| Crystal | Symmetry | Case | Method | Result |
|---|---|---|---|---|
| Al₂La₃Mg | P4/mmm | zinc-for-aluminum substitution (Zn_Al), 1 of 8 replaced | r²SCAN | N(E) within ~0.4 eV of E_F 0.710 states/eV per atom |
| Sc2PbHfO6 | R3 | Mg substituting for Sc (site 2 of 2), 1 in 8 | PBEsol | theoretical largest spacing between adjacent energy levels near the Fermi level 3.129 eV; theoretical electronic gap between occupied and empty levels 0.000 eV |
| In3N2P | Imm2 | (100) surface, 5.6 Å film | PBEsol | E_surf 1.03 J/m2 |
| InCu₂Sc₂(100) | P4/mbm | 7.1 Å thick layer | PET-OMAD-S (machine-learned potential) | E_surf 1.49 J/m2 |
| Cr₂MoNbN₂ | P4mm | neutral niobium-on-chromium antisite (Nb_Cr) (site 2 of 2), 24-atom host supercell | PBEsol | N(E) within ~0.4 eV of E_F 0.454 states/eV per atom |
| BaMnPF | P4/nmm | (100) surface, 5.9 Å film | HSE06 | N(E) within ~0.2 eV of E_F 0.242 states/eV per atom; DOS spin polarization near E_F 60.10 %; highest spin moment of any atom 3.779 μB |
| IrBaO₄ | C2/c | - | HSE06 | theoretical bandgap 1.63 eV |
| AlZn₂CuTe₄ | I4̄2m | tin-for-aluminum substitution (Sn_Al), 1 of 5 replaced | HSE06 | energy of substitution 1.80 eV |